First-principles data

r²SCAN+rVV10 predicts that Ti-doped monoclinic Hf0.5Zr0.5O2 (P21/c) with 6.25% of cation sites substituted (Hf15Zr15Ti2O64 SQS supercell, one configuration, matched to the polar phase's (111) plane at -2% biaxial strain, own lowest-energy orientation) (remark: the monoclinic phase is strongly distorted) has a volumetric mass density of 7.832 g/cc and an effective polar phonon frequency of 316 1/cm. CCSD(T)//ωB97X-D3(BJ) gives the reaction SnF2(OH)2(g) + e⁻ → SnF(OH)2⁻(g) + F(g) (remark: not checked against measurements) a thermodynamic threshold energy at 0 K of 1.45 eV. transition-state theory on r²SCAN+rVV10 predicts that the reaction O-H* + WF6 → O-WF5* + HF on amorphous-like RuO2 layer on Ru(0001) with 3.8 surface OH per nm² (modelling Ru's native oxide) (supercell area 1.57 nm², p_gas = 10 Pa) (remark: this method missed its lab check on sticking probabilities; a lower path may exist; includes a rearrangement of the surface; one patch of a glass that a learned potential made; with estimated vibrations) has an activation energy of the reaction from the adsorbed state, from the local Arrhenius slope at 250 °C of 1.09 eV, a log10(A / s⁻¹) for the reaction from the adsorbed state at 250 °C of 13.3 and a log10(k/s⁻¹) from the adsorbed state at 250 °C of 2.9. r²SCAN ΔSCF on r²SCAN+rVV10 geometries gives a surface Si atom (bonded to 3 Si, and to Si of the adsorbate; 0.3 Å below the adsorbate-free surface's top heavy atom) beside reacted SiH2Cl2 (split into ClH2Si (on Si) and Cl (on Si)) on clean Si(100)-p(2×2) with buckled dimers (surface coverage 0.85 nm⁻²) (remark: its lab check passed, but had no case like this; other products may be lower) a binding energy Eb of the silicon 2p3/2 level with respect to the vacuum level of the surface without adsorbates (calibrated to one measured line) of 104.42 eV, a Si 2p3/2 chemical shift referenced to the substrate's own Si 2p3/2 line of 0.17 eV, an initial-state Si 2p3/2 chemical shift referenced to the substrate signal of 0.06 eV and a ΔBE_final(Si 2p3/2) vs. substrate peak of 0.11 eV. DLPNO-CCSD(T)/CBS//B3LYP-D4 plus ωB97M-V/SMD solvation with no outer waters predicts that [Si(OH)4](aq) + C6H6O(aq) = [Si(C6H5O)(OH)3](aq) + H2O (ligand, in any protonation state: phenolate) (remark: not checked against measurements, and ωB97M-V/SMD's mean absolute error on binding constants is 8.1 log units) has a logarithmic equilibrium constant log K at 25 °C of -3.5. RPBE on rescaled rev-vdW-DF2 geometries gives substitutional Al at a site 4.6 Å below the Pt(111) surface (remark: the same calculation in rev-vdW-DF2 missed its lab check on pure metals) an energy to replace one platinum atom with aluminum using the elemental solids as reservoirs of -2.85 eV. optB88-vdW//rev-vdW-DF2 predicts that Mo-covered tetragonal MoSi2(112) surface with Si termination (atomic Mo adlayer) (surface cell area 1.24 nm²) (remark: not checked against measurements; at best metastable in rev-vdW-DF2; lies above a mixture of thinner and denser layers in rev-vdW-DF2; may be far too high, as forms that rebuild the surface were set aside) has a ΔEf per adsorbate at 11.3 nm^-2 vs. Mo(s), mean of 0.65 eV. HSE06 on r²SCAN geometries gives an In atom (bonded to 6 O; 3.99 Å from the defect) at an O vacancy holding one H (charge +1; as H on metal; the missing O was bonded to 4 In; nearest metals In at 1.8 Å, In at 2.6 Å, In at 2.6 Å, In at 3.6 Å and In at 3.6 Å) in a-In2O3 (remark: such values missed their lab check, which had only other elements; a learned potential made the glass; includes a lasting rearrangement of the glass) an indium-115 quadrupolar coupling C_Q of 129 MHz. RPBE//rev-vdW-DF2 predicts that decomposition of adsorbed CH2CH to adsorbed CH2 and adsorbed CH on Al/Co-terminated CoAl(110) (remark: not checked against measurements) has a surface reaction energy ΔE, each adsorbate in its own cell of 0.25 eV. PBE0-D3(BJ)//ωB97X-D3(BJ) gives the gas-phase dissociative ionization e⁻ + BMe2(NMe3) → BMe(NMe3)⁺ + CH3 + 2 e⁻ (remark: not checked against measurements) a thermodynamic threshold energy at 0 K of 8.89 eV. r²SCAN+rVV10 on rev-vdW-DF2 geometries predicts that an ordered monolayer of the carboxylic acid C13H10O2 (R-COOH → RCOO* + H*, R = biphenyl-4-yl, H* on a surface anion) on clean α-Al2O3(0001) surface (5.11 molecules/nm², 2 per cell) (remark: not checked against measurements) has an energy of reaction per attached molecule starting from the unfunctionalised substrate and the gas (negative if downhill) of -2.99 eV. DD-PBE0 on r²SCAN+rVV10 geometries predicts that orthorhombic LaGaO3 has a calculated energy gap of 5.69 eV. Measurements on it find a band gap of 4.4 eV (orthorhombic perovskite). ωB97X-V gives the MoOCl4 + CH3OH → Mo(CH3O)(OH)Cl4 addition transition state in the gas phase (via the spin-singlet route) an absolute value of the imaginary frequency of 1254 1/cm and a Hirshfeld fragment charge (first reactant) of -0.07 e. r²SCAN ΔSCF predicts that a Ga atom (with a share of the trapped electrons; neighbours O at 1.88, 1.96 and 2.00 Å; nearest metal In at 2.77 Å; 4.32 Å from the defect) at an O vacancy holding one H (charge -1; as H on metal; the missing O was bonded to 1 In and 2 Zn; nearest metals Zn at 1.9 Å, Zn at 1.9 Å, In at 2.5 Å, Zn at 3.0 Å and Ga at 3.1 Å) in amorphous In-Ga-Zn oxide (In:Ga:Zn = 1:1:4) (remark: not checked against measurements; a learned potential made the glass; metals trap two of the electrons, and in HSE06 such forms are almost never as stable as charge +1; includes a lasting rearrangement of the glass; without the cell's charged background, about 0.2 eV higher per unit of positive charge) has a Ga 2p core-level binding energy shift relative to the Ga average in the defect-free film of 0.06 eV. r²SCAN + spin-orbit coupling + Boltzmann transport with a constant mean free path predicts that D022 Al3Ta (I4/mmm) (r2SCAN structure) (remark: the same calculation in r2SCAN missed its lab check; the mean Hall coefficient's sign depends on the scattering that is assumed) has an ordinary RH at 295 K (H ∥ a, low-field limit, negative if electron-like) of -19.6 ×10⁻¹⁰ m³/C, a normal Hall coefficient at 295 K in a weak magnetic field parallel to c (negative for n-type conduction) of 47.2 ×10⁻¹⁰ m³/C and an ordinary Hall effect (OHE) coefficient averaged over orientations at 295 K (weak field, negative for electrons) of 2.71 ×10⁻¹⁰ m³/C. r2SCAN meta-GGA predicts that a Zn atom (with a share of the trapped electrons; neighbours O at 1.94, 2.03 and 2.13 Å; nearest metal Zn at 2.48 Å; 6.02 Å from the defect) at interstitial H (charge -1; as a hydroxyl; nearest metals Zn at 2.3 Å, In at 2.4 Å, Zn at 2.4 Å, Zn at 2.5 Å and Zn at 2.8 Å) in a-InGaZnO4 (remark: a learned potential made the glass; it may ionize in a larger cell; metals trap two of the electrons, and in HSE06 such forms are almost never as stable as charge +1; includes a lasting rearrangement of the glass) has an increase in s-electron count within the atomic sphere relative to the same atom without the defect of 0.06. ωB97M(2)//PBE0-D3(BJ) gives the gas-phase reaction Ti(OiPr)4 → Ti(OiPr)3 + OiPr (remark: not checked against measurements) a bond dissociation energy at 298 K (as an enthalpy) of 410.6 kJ/mol. a collision-limit estimate on ωB97M(2)//PBE0-D3(BJ) predicts that the gas-phase reaction P(OSiMe3)3 → P(OSiMe3)2 + OSiMe3 (remark: not checked against measurements) has an upper-limit estimate of log10(k∞ / s⁻¹) at T = 200 °C of -29.8, an upper-limit estimate of log10(k∞ / s⁻¹) at T = 300 °C of -20.9 and an upper-limit estimate of log10(k∞ / s⁻¹) at T = 400 °C of -14.6. r²SCAN+rVV10 predicts that C on B's site beside C on N's site in free-standing monolayer h-BN has a lowest-energy charge state for a mid-gap Fermi level of 0.00 e. r²SCAN on r²SCAN+rVV10 geometries gives a Hf atom (in CH4Cl2HfN; bonded to N and 2 Cl, and to 2 O of the surface) of the adsorbed product of the step O-HfCl3* + MeNH2 → O-HfCl2(NHMe)* + HCl (earlier: HfCl4 binds at O-H and loses Cl as HCl) on α-cristobalite SiO2(101) with 4.9 single silanols per nm² (coverage 0.61 per nm²) (remark: the product may have lower forms) a ground-state Bader charge of Hf of 2.48 e, a q_Bader(Hf) with the core hole (hole charge included) of 2.54 e and a Bader electrons gained by the adsorbate upon core-hole creation (overestimates the charge transfer) of 0.29. a collision-limit estimate on CCSD(T)//PBE0-D3(BJ) predicts that the gas-phase reaction RuF → Ru + F (remark: not checked against measurements; spin-orbit coupling is treated only roughly) has an upper-limit estimate of log10(k∞ / s⁻¹) at T = 200 °C of -28.1, an upper-limit estimate of log10(k∞ / s⁻¹) at T = 300 °C of -20.5 and an upper-limit estimate of log10(k∞ / s⁻¹) at T = 400 °C of -15.2. PBE0-D3(BJ)//ωB97X-D3(BJ) predicts that the dissociation of gaseous RhCl(CO) into RhCl and CO (remark: not checked against measurements; a ground state's spin is unsure) has a BDE(0 K) of 2.08 eV. ωB97X-D3(BJ) predicts that the gas-phase oxidative addition Ru(C2H5)Cp(CO) + H2O → RuH(C2H5)Cp(OH)(CO) (remark: a species has a lower, rearranged form) has a partial charge on the product's ruthenium atom (Hirshfeld scheme) of 0.42 e. r2SCAN meta-GGA predicts that AlN, layered hexagonal, buckling suppressed by constraint, cation-site dopants B (12.5%) and Y (12.5%) (fully relaxed, single Al36B6Y6N48 SQS) (remark: not checked against measurements) has an a-axis length of 3.373 Å and a lattice constant c of 4.296 Å. r²SCAN+rVV10 predicts that an F atom (bonded to F; one of 2 alike) of gaseous fluorine (F2) (isolated molecule) has a F–F bond length of 1.40 Å. rev-vdW-DF2 gives the band of the symmetric C-H stretch of CH3 bonded to Al and Si (one mode per cell) at the reacting site after the step SiMe3(NMe2) → SiMe3* + NMe2* on bare AlN(10-10) (cell area 0.9 nm²) (remark: the product may have lower forms) an average length of the stretching bonds of 1.112 Å. harmonic transition-state theory on r²SCAN+rVV10//rev-vdW-DF2 predicts that the dissociation of adsorbed CH3CHCHCCH into adsorbed CH3CCHCCH and H on the Al/Ir-terminated IrAl(110) surface (remark: the same calculation in rev-vdW-DF2 missed its lab check on barriers) has a log10 k_fwd (s⁻¹) at 200 °C of 6.5, a log10 k_fwd (s⁻¹) at 300 °C of 7.8, a log10 k_fwd (s⁻¹) at 400 °C of 8.6, a log10 of the reverse rate coefficient in s⁻¹ per surface site at 300 °C, for unit coverages of the reacting species of 3.4 and a log10 of the fraction of gas-phase collisions with the surface that lead to reaction at 300 °C of 0.0. r²SCAN+rVV10//rev-vdW-DF2 gives the reaction Ni(iPr-amd)2* → Ni(CH3CH(CH3)NC(CH3)NC(CH3)CH3)(iPr-amd)* + H* on Al/Ni-terminated NiAl(110) precovered with 0.6 iPr-amd per nm² (1.64 nm² cell, iPr-amd: N,N'-diisopropylacetamidinate) (remark: the same calculation in rev-vdW-DF2 missed its lab check on clean surfaces' barriers) a reaction barrier measured from the adsorbed reactant of 1.08 eV and a transition-state level on the energy profile, with the gas-phase reactant as zero of -0.06 eV. PBE0-D3(BJ)//ωB97X-D3(BJ) gives gas-phase SH⁺ formation via e⁻ + GeH3(SH) → GeH3 + SH⁺ + 2e⁻ (remark: not checked against measurements) a thermodynamic threshold energy at 0 K of 13.63 eV. r²SCAN-D4/SMD//B3LYP-D4 gives the aqueous cleavage of the Al-O bond of Al(OH)2(H2O)-OSi(OH)3 (a cluster model of a silicate of Al) by two HF (3 more waters included explicitly, 1 mol dm⁻³ etchant with its components already associated, metal first takes up the new ligand) (remark: this method missed its lab check; includes the metal's uptake of water; the metal may hold too few waters; forms with a further bridge, which can be much lower, were left out) a reactant-complex free energy at 25 °C, referenced to the free reactants of -36.4 kJ/mol, a free energy of TS1 (Al–F formation with H transfer) relative to the isolated reactants at 25 °C of -10.9 kJ/mol, a Gibbs free energy of the first intermediate (bond intact, new non-water ligand on the metal) relative to the separated reactants at 25 °C of -74.7 kJ/mol, a Gibbs free energy change ΔG on going from the separated reactants to the second TS (Al–F bond formation) at 25 °C of -39.3 kJ/mol, a Gibbs free energy of the second intermediate (bond intact, new non-water ligand on the metal) relative to the separated reactants at 25 °C of -97.5 kJ/mol and a free energy at 25 °C of the third activated complex (2 hydrogen transfers) with the separated reactants taken as zero of -67.7 kJ/mol. r²SCAN+rVV10 gives Sc-doped wurtzite AlN (16.7% of cations replaced), dopants in full columns along [0001] (σ = 0, Al40Sc8N48 cell, uniform +P → layered hexagonal → −P switching) (remark: this method missed its lab check; real films switch at far lower fields) an intrinsic coercive field for forward switching, from the steepest slope of the energy path of 23.9 MV/cm and an intrinsic coercive field for backward switching, from the steepest slope of the energy path of 23.9 MV/cm. r²SCAN on HSE06 geometries predicts that F substituting for O complexed with a missing N atom in sinoite (Si2N2O) (charge +1, spin 1/2, about C1 symmetry, nucleus: Si with 2 N at 1.72 to 1.73 Å, 2.65 Å from the atom with the most spin) (remark: this charge is never the stable one; the isotropic part lacks core polarization) has a Fermi-contact hyperfine coupling a for silicon-29 of 81.0 MHz and a ²⁹Si anisotropic hyperfine parameter b (with A∥ = a + 2b) of -21.0 MHz.